Simulation summary

At the level of a mean-field microkinetic model on rev-vdW-DF2 (worse than guessing on published processes), thermal ALD of Rh on Rh(111) using CpRh(butadiene) followed by O2 and then H2 (doses: 10 Pa for 2 s then 100 Pa for 10 s then 100 Pa for 10 s, with 5 s purges) (remark: this model missed its lab check; the precursor already loosens a ligand as it lands; the model has no sink for the precursor's carbon, so any that stays limits growth; self-limited growth; not yet steady) shows a net Rh atom uptake per ALD cycle at 100 °C of 0.29 atoms/nm².